First-principles data

We ran r²SCAN+rVV10 on a surface Al atom (bonded to 5 O; 3.0 Å below the adsorbate-free surface's top heavy atom) beside reacted InMe3 (split into C2H6In (on O) and CH3 (on Al)) on Al2O3 (amorphous, bare surface) (coverage = 0.90/nm2) (remark: one small patch, and a learned potential made the glass; other products may be lower) and found that its Al-O bond length (min) is 1.77 Å and its longest Al–O bond length is 2.10 Å.